Simulation summary

r2SCAN gives a neutral Rh vacancy in RhCuZn6 [Pmm2] (32 atoms per supercell, pure elements as reference) an E_f of 1.72 eV. r2SCAN gives a neutral Ba vacancy in BaCuCrTe3 [P21/m] (24 atoms per supercell, pure elements as reference) an E_f of 4.25 eV. r2SCAN predicts that a neutral Si self-interstitial in La2Pt4AlSi3 [C222] (30 atoms per supercell, pure elements as reference) has an E_f of 1.78 eV. MS-B86bl gives a neutral As vacancy in As2Te5 [C2/m] (35-atom cell, As-rich) (remark: doubtful: it includes the strain energy of another functional's geometry) an E_f of 0.84 eV.